Simulation summary

According to ωB97X-D3(BJ), gaseous TaF4(NiPr2)⁻ (doublet, anion of: (diisopropylamido)tetrafluorotantalum) has a Hirshfeld charge on Ta of 0.63 e, a minimum Hirshfeld atomic charge q(F) of -0.33 e, a maximum Hirshfeld atomic charge q_max(F) of -0.30 e, a Hirshfeld fragment charge, NiPr₂ of -0.35 e, a Hirshfeld spin density on Ta of 0.79 and a lowest Hirshfeld atomic spin density among the F atoms of 0.01.